Calculated properties

r2SCAN+SOC predicts that ordered TiIn0.5Al0.5 (P4/mmm, #123) (-0.8% biaxial strain in the (100) plane) has an electronic density of states near the Fermi level (within about 0.2 eV) of 0.748 states/eV per atom, a mean Fermi speed of 3.360 10⁵ m/s, an E(ε) − E(0) of 1.701 meV atom⁻¹ and an average in-plane normal stress (+ tensile, − compressive) of -1.941 GPa.

EV93 predicts that InAlCl6 (C2) (+1% uniaxial strain along [100]) has a strong-absorption onset (α = 10 μm⁻¹) of 4.645 eV, a R(589 nm) of 9.016 %, an optical constant n at 589 nm of 1.858, a k (589 nm) of 0.000, an optical constant n at 193 nm of 2.281 and a k (193 nm) of 0.283.

DFT-HSE06 predicts that B31 NiSi (+4.5% shear strain between [001] and [010]) has an electronic density of states near the Fermi level (within about 0.2 eV) of 0.193 states/eV per atom.

SevenNet-l3i5 (machine-learned potential) gives Hf2VAl (P4/mmm) a V/N of 18.1 A^3/atom.

r2SCAN+D3(BJ) predicts that C14H8Hg2I4S6 (P-1, #2) has a calculated lowest direct bandgap of 2.008 eV.

TM gives FrKAlAgCl6 (F-43m, #216) a V/N of 25.6 A^3/atom.

DFT-r2SCAN predicts that Ta2NbW2Si4 (C2/m, #12) has a ρ_calc of 11.02 g cm⁻³, an average nearest-neighbor distance ⟨dNN⟩ of 2.592 angstrom, an a of 13.65 angstrom, a cell length b of 3.377 angstrom, a unit cell dimension c of 6.584 angstrom and a lattice parameter β (conventional cell) of 111.9 deg.

DD-RSH-CAM predicts that C3H6Cl6Si3 (P-1, #2) has a calculated lowest direct bandgap of 8.924 eV.